Nb2NiS4TeSe [P-1, triclinic] | r²SCAN+D3(BJ) | density 5.210 g/cm^3 | average nearest-neighbor distance 2.362 Å | unit cell dimension a 6.459 Å | cell length b 6.663 Å | length of lattice vector c 9.222 Å | average distance from Se to its 3 nearest neighbors 2.519 Å
Zr3Si2Ge [C2/c, monoclinic] | r2SCAN | density 6.196 g/cm^3 | average nearest-neighbor distance 2.604 Å | unit cell dimension a 8.476 Å | cell length b 10.00 Å | length of lattice vector c 5.364 Å | lattice angle β of the conventional cell 108.5 °
ordered GdTa0.5Nb0.5O4 [P2, monoclinic] | PBEsol | density 7.986 g/cm^3 | average nearest-neighbor distance 1.980 Å | unit cell dimension a 5.148 Å | cell length b 5.465 Å | length of lattice vector c 5.332 Å | lattice angle β of the conventional cell 96.73 °
BiNb12Sb3 [Fm-3, cubic] | r2SCAN | density 9.439 g/cm^3 | average nearest-neighbor distance 2.716 Å | unit cell dimension a 10.59 Å | average distance from Bi to its 12 nearest neighbors 2.987 Å | average distance from Sb to its 12 nearest neighbors 2.952 Å